DFT results

antiperovskite Mn3ZnN (Pm-3m), neutral N vacancy, N-rich
functional: r²SCAN
unrelaxed defect formation energy: 2.18 eV
total magnetic moment change ΔM: 1.7 μ_B

cordierite (Mg₂Al₄Si₅O₁₈), neutral Mg vacancy (V_Mg), under magnesium-rich conditions
functional: r²SCAN
unrelaxed defect formation energy: 11.27 eV
total magnetic moment change ΔM: 2 μ_B

delafossite AgScO2 (R-3m), neutral Ag vacancy, Ag-rich
functional: r²SCAN
unrelaxed defect formation energy: 2.15 eV

tetragonal ordered Mg₀.₅Cd₀.₅Te (I-42d), neutral Te vacancy (V_Te), under tellurium-rich conditions
functional: r2SCAN+rVV10
unrelaxed defect formation energy: 4.11 eV
total magnetic moment change ΔM: 0.0 μ_B

BaAg2SnS4 (I222), neutral Ba vacancy, Ba-rich
functional: r²SCAN
unrelaxed defect formation energy: 5.89 eV
total magnetic moment change ΔM: 0.0 μ_B

CuVO4 (Imma), neutral Cu vacancy, Cu-rich
functional: r2SCAN+rVV10
unrelaxed defect formation energy: 6.10 eV
total magnetic moment change ΔM: 1 μ_B

orthorhombic MgSiN2 (Pna21), neutral Mg vacancy, Mg-rich
functional: r²SCAN
unrelaxed defect formation energy: 7.28 eV
total magnetic moment change ΔM: 2 μ_B

YRu2Ge2 (I4/mmm), neutral Ru vacancy, Ru-rich
functional: r²SCAN
unrelaxed defect formation energy: 1.72 eV
total magnetic moment change ΔM: 0.0 μ_B